{"compound": "gaseous SiH2(OMe2)", "system": "name: (dimethyl ether)dihydridosilicon", "method": "ωB97X-D3(BJ)", "Hirshfeld charge on the Si atom [e]": -0.03, "Hirshfeld charge on each lone H on the central Si [e]": -0.13, "Hirshfeld charge on the dimethyl ether ligand [e]": 0.27}
{"compound": "unimolecular decomposition Ga(O)H⁻ → O + GaH⁻ in vacuum", "method": "ωB97M-V//ωB97X-D3(BJ)", "remark": "not checked against measurements", "dissociation energy at 0 K [eV]": 4.85}
{"compound": "clean (100)-oriented TiN surface", "system": "full inhibitor layer of trichloro(propyl)silane (bound by Si(nPr)Cl3 → SiC3H7Cl2* + Cl*), surface cell area 1.78 nm², 1.7 molecules nm⁻²", "method": "r²SCAN+rVV10", "remark": "this method missed its lab check on layers' densities and losses; its electronic state is in doubt", "mean reaction energy per molecule [eV]": -2.40, "reaction energy of putting back the most weakly held molecule [eV]": -2.27}
{"compound": "Hf0.5Zr0.5O2:(La,Ta) in the polar Pca2₁ phase, on 12.5% and 12.5% of cation sites respectively", "system": "zero external stress, one Hf12Zr12La4Ta4O64 SQS supercell, one domain, index 1 for the long axis and 3 for the polar axis, pointing along P relative to fluorite", "method": "LDA", "remark": "not checked against measurements", "elastic constant C11 [GPa]": 281, "elastic constant C22 [GPa]": 372, "elastic constant C33 [GPa]": 350, "elastic constant C23 [GPa]": 133, "elastic constant C13 [GPa]": 90, "elastic constant C12 [GPa]": 122}
{"compound": "HF adsorbed on bare NiO(100)", "system": "coverage 0.73 per nm², reacted: split into F (on Ni) and H (on O), 1 F-H bond opened", "method": "HSE06-D3//r²SCAN+rVV10", "remark": "not checked against measurements; no Hubbard U; other products may be lower", "reactive adsorption energy from the gas (negative if exothermic) [eV]": -0.66}
{"compound": "two-atom system of uncharged Ge and Se in free space", "system": "lowest-lying state found, measured from the free-atom dissociation limit", "method": "scalar-relativistic LDA", "remark": "not checked against measurements", "interaction energy (1.2 Å apart) [eV]": 43.13, "interaction energy (1.3 Å apart) [eV]": 25.65, "interaction energy (1.4 Å apart) [eV]": 13.99, "interaction energy (1.5 Å apart) [eV]": 6.209, "interaction energy (1.6 Å apart) [eV]": 1.081, "interaction energy (1.8 Å apart) [eV]": -4.281}
{"compound": "two-atom system of uncharged Ge and Zr in free space", "system": "energies in the center-of-mass system, collision at zero impact parameter, lowest state found", "method": "scalar-relativistic CCSD(T)", "remark": "not checked against measurements", "distance of closest approach (at 3000 eV) [Å]": 0.4356}
{"compound": "zinc-blende SiGe", "space_group": "F-43m", "system": "interstitial Si, an ordered alloy, charge 0, C1 symmetry, local vibrational mode: the 2nd highest of 4", "method": "RPBE at r²SCAN's lattice", "harmonic wavenumber (64-site cell, one k-point) [cm-1]": 445}
{"compound": "CHC* + O* -> C2* + OH* on Mo (321)", "method": "RPBE//rev-vdW-DF2", "activation barrier from the separately adsorbed reactants [eV]": 1.51}
{"compound": "bixbyite In2O3", "system": "substitutional tantalum on the indium site, C2 site of the In sublattice, net charge +2, 1x10^20 defects per cm^3, RTA solution at 300 K, ignoring scattering by free electrons and holes", "method": "HSE06 (partly with r²SCAN force constants) + T-matrix and Boltzmann transport", "remark": "the same calculation in r2SCAN missed its lab check on dopants that give free carriers; the defect's scattering is probably a little low", "phonon frequency (below which 50% of the heat is carried) [THz]": 1.4, "phonon mean free path (below which 50% of the heat is carried) [nm]": 120}
{"compound": "H-capped silicon (100)-(2×1) surface, one H on each atom of the dimers", "system": "reaction Hf(NEtMe)4 → Hf(NEtMe)3* + NEtMe* (opening one of the surface's Si-Si bonds; Hf(NEtMe)4 = tetrakis(ethylmethylamido)hafnium), 1.18 nm² supercell, gas pressure 10 Pa", "method": "transition-state theory on rev-vdW-DF2//r²SCAN+rVV10", "remark": "this method missed its lab check on sticking probabilities; crowded by its periodic images; with estimated vibrations", "log10 of the rate constant of the reaction from the adsorbed state in s⁻¹ (250 °C)": 0.2}
{"compound": "monoclinic (P21/c) Hf0.5Zr0.5O2 with Ca on 3.12% of the cation sites and compensating vacancies on 1.56% of the O sites", "system": "clamped to the polar phase's (001) plane at -3% biaxial strain, in its own lowest orientation, one quasi-random Zr16Hf15CaO63 cell", "method": "PBEsol", "remark": "not checked against measurements", "energy relative to the polar Pca21 film [meV per formula unit]": -35.1}
{"compound": "bare (010) surface of NiSi (space group Pnma, b < a and b < c)", "system": "surface Si atom (bonded to 4 Ni and Si, and to O of the adsorbate; level with the adsorbate-free surface's top heavy atom) beside intact adsorbed H2O, areal coverage of 0.89 per square nanometer", "method": "r²SCAN ΔSCF on r²SCAN+rVV10 geometries", "remark": "its lab check passed, but had no case like this; the thin slab distorts; the surface is metastable, as it has a lower form", "core-level Si 2p3/2 binding energy (from the Fermi level, calibrated to one measured line) [eV]": 100.06, "core-level Si 2p3/2 binding-energy shift (relative to the substrate's own line) [eV]": 0.50, "initial-state part of the Si 2p3/2 shift (relative to the substrate's own line) [eV]": 0.40, "final-state (screening) part of the Si 2p3/2 shift (relative to the substrate's own line) [eV]": 0.10}
{"compound": "β-Ga2O3", "space_group": "C2/m", "system": "vacancy of O next to interstitial H, on the O site with 3 Ga neighbours at a mean 1.91 Å, net spin 1 μB at charge +2 and 0 μB at charge +1, in a metastable form at charge +1", "method": "HISS", "remark": "one charge is never the lowest (negative U); the pair isn't bound at some charges; the host also self-traps holes; such values missed their lab check", "vertical emission energy if radiative (hole capture at charge +1) [eV]": 1.49, "vertical photoionization energy (hole release from charge +2) [eV]": 4.33}
{"compound": "H2/(2×2)-O/Ru(0001) with a quarter monolayer of hcp-site O", "system": "molecularly adsorbed at 0.99 per nm²", "method": "r²SCAN+rVV10", "remark": "partly dissociated, with a bond stretched by over 18%", "deformation energy of the surface [eV]": 0.05, "deformation energy of the adsorbate [eV]": 0.26, "interaction energy of the deformed adsorbate and surface [eV]": -1.01, "nonlocal dispersion term of the adsorption energy [eV]": -0.09, "zero-point energy change on adsorption [eV]": 0.11, "highest harmonic wavenumber of the adsorbate [cm-1]": 2639}
{"compound": "Mo(110) (clean) vs. a-TiO2 (4.1 OH nm⁻²)", "system": "initial uptake of MoO2Cl2 after the inhibitor pyridine (100 Pa; a full layer wherever it stays), precursor gas at 10 Pa", "method": "transition-state theory on rev-vdW-DF2//r²SCAN+rVV10 (no better than guessing on published processes)", "remark": "this method missed its lab check on sticking probabilities; first steps on ideal surfaces, not a film's selectivity; one patch of a glass that a learned potential made; this approach missed its lab check on selectivity; uptake on Mo(110) is rough; uptake on TiO2 may be too high", "log10 of the uptake rate on Mo(110) over that on TiO2 (250 °C)": -2.3, "log10 of the uptake rate on Mo(110) over that on TiO2 (400 °C)": -2.5, "log10 of the uptake rate on Mo(110) over that on TiO2 (550 °C)": -2.2}
{"compound": "M-phase (P21/c) Hf0.5Zr0.5O2 (010) film with 7 layers of metal ions and vacuum on both sides", "system": "interleaved Hf and Zr atomic planes, adsorbate-free", "method": "one-shot HSE06 on r²SCAN+rVV10 orbitals and geometries", "remark": "not checked against measurements; the k-mesh can miss a band edge", "ionisation energy (mean of both faces) [eV]": 8.98, "electron affinity (mean of both faces) [eV]": 3.69, "computed band gap (counting any surface states) [eV]": 5.29}
{"compound": "decomposition of surface-bound CH3NC(CH3)NCH2 to surface-bound CH3NC(CH3)NCH and hydrogen adatom on Co(0001)", "method": "r²SCAN+rVV10//rev-vdW-DF2", "remark": "the same calculation in rev-vdW-DF2 missed its lab check", "activation barrier from the adsorbed reactant [eV]": 0.26, "energy of the transition state relative to the gas-phase reactant [eV]": -2.37}
{"compound": "Ir(111) slab with a p(2×2) array of O adatoms in threefold fcc positions (¼ monolayer)", "system": "Si atom (in H4NSi3; bonded to H and N, and to 2 Ir of the surface) of reacted trisilylamine (split into H4NSi3 (on Ir and O) and 5 × H (on Ir)), areal coverage of 0.98 per square nanometer", "method": "r²SCAN ΔSCF on r²SCAN+rVV10 geometries", "remark": "not checked against measurements; other products may be lower", "core-level Si 2p3/2 binding-energy shift (relative to Si bonded to 3 H and N in gaseous SiH3(NSi2H6), after adding the adsorbate-free surface's work function) [eV]": -0.91, "initial-state part of the Si 2p3/2 shift (relative to Si bonded to 3 H and N in gaseous SiH3(NSi2H6), after adding the adsorbate-free surface's work function) [eV]": 2.16, "final-state (screening) part of the Si 2p3/2 shift (relative to Si bonded to 3 H and N in gaseous SiH3(NSi2H6), after adding the adsorbate-free surface's work function) [eV]": -3.07}
{"compound": "Ta(NH)Br5* dissociation into TaBr5* + NH* on the nitrogen-terminated (10-11) surface of ε-TaN", "method": "optB88-vdW//rev-vdW-DF2", "remark": "the same calculation in rev-vdW-DF2 missed its lab check; only an estimate, as no saddle converged; a reactant or product has no intact minimum; further bonds break past the saddle", "activation barrier from the adsorbed reactant [eV]": 0.57}
{"compound": "a-InGaZnO (In:Ga:Zn = 3:1:2)", "system": "O atom (of a hydroxyl; neighbours Zn at 1.94 Å (which has 4 O), In at 2.13 Å (4 O); H at 1.023 Å; 1.02 Å from the defect) at interstitial H (charge -1; as a hydroxyl; nearest metals Zn at 2.5 Å, Ga at 2.6 Å, Zn at 2.6 Å, Zn at 2.6 Å and In at 2.7 Å)", "method": "LAK ΔSCF on r²SCAN geometries", "remark": "a learned potential made the glass; it may ionize in a larger cell; metals trap two of the electrons, and in HSE06 such forms are almost never as stable as charge +1; includes a lasting rearrangement of the glass; without the cell's charged background, about 0.2 eV higher per unit of positive charge", "core-level O 1s binding-energy shift (relative to its element's mean in the defect-free film) [eV]": 0.48}
{"compound": "single Cs atom on freestanding pristine monolayer 1H-MoTe2", "system": "at the site with the largest binding energy", "method": "r²SCAN+rVV10", "distance from the sheet's mid-plane [Å]": 4.86, "Bader charge of Cs [e]": 0.87, "shortest Cs-Te distance [Å]": 3.72}
{"compound": "α-cristobalite SiO2(101) with 4.9 single silanols per nm²", "system": "reaction O-Si(nPr)(OMe)2* + H → O-Si(nPr)(OMe)* + MeOH (ligand's removal by a hydrogen atom; following O-H* + Si(nPr)(OMe)3 → O-Si(nPr)(OMe)2* + MeOH; the grafted Si is bonded to one O of the surface), 1.63 nm² cell", "method": "transition-state theory on ωB97M-V//r²SCAN+rVV10 with a CCSD(T) cluster correction", "remark": "not checked against measurements", "log10 of the rate of crossing the barrier in s⁻¹ (from the gas at 1 Torr, per free site, 100 °C)": -18.8, "log10 of the rate of crossing the barrier in s⁻¹ (from the gas at 1 Torr, per free site, 200 °C)": -13.8, "log10 of the rate of crossing the barrier in s⁻¹ (from the gas at 1 Torr, per free site, 300 °C)": -10.5, "log10 of the rate of crossing the barrier in s⁻¹ (from the gas at 1 Torr, per free site, 400 °C)": -8.2}
{"compound": "a free-standing (001) film of 6 cation layers cut from monoclinic (P21/c) HfO2", "system": "with 1 × (3 O replaced by 2 N) on each face per 26 Å² cell", "method": "one-shot HSE06 on r²SCAN+rVV10 orbitals and geometries", "remark": "not checked against measurements; the k-mesh can miss a band edge", "electron affinity (from the bulk band edge, mean of both faces) [eV]": 3.08}